{"formula": "ScHfZr6", "sg": "P-6m2", "xc": "PET-OMat-S (machine-learned potential)", "bulk modulus K [GPa]": 88}
{"formula": "GaAlPSb", "sg": "No. 115", "xc": "r²SCAN", "bulk modulus K [GPa]": 69}
{"formula": "NbMnCoPt", "sg": "No. 47", "xc": "DFT-LDA", "bulk modulus K [GPa]": 266}
{"formula": "WCr₁₀", "sg": "No. 12", "xc": "PET-OMat-S (machine-learned potential)", "bulk modulus K [GPa]": 211}
{"formula": "Ba₂InTe₄", "sg": "No. 11", "xc": "PET-OMAD-S (machine-learned potential)", "bulk modulus K [GPa]": 25}
{"formula": "MgSn₂PbTe₄", "sg": "No. 10", "case": "in the MgSn₂CdTe₄ lattice", "xc": "GGA-PBEsol", "bulk modulus K [GPa]": 59}
{"formula": "InGaSSe", "sg": "No. 156", "xc": "DFT-LDA", "bulk modulus K [GPa]": 33}
{"formula": "Fr₄MgP₂", "sg": "No. 166", "xc": "PET-MAD-S 1.6 (machine-learned potential)", "bulk modulus K [GPa]": 15}
{"formula": "Cu₄AlGa₃Te₈", "sg": "No. 1", "xc": "PET-OMAD-S+D3(BJ) (machine-learned potential)", "bulk modulus K [GPa]": 55}
{"formula": "TiMnIrNi", "sg": "No. 131", "xc": "PET-OMat-S (machine-learned potential)", "bulk modulus K [GPa]": 168}
{"formula": "VCrPt₆", "sg": "No. 187", "xc": "r²SCAN", "bulk modulus K [GPa]": 248}
{"formula": "CsGeBiBr₆", "sg": "No. 149", "xc": "PET-OMAD-S (machine-learned potential)", "bulk modulus K [GPa]": 13}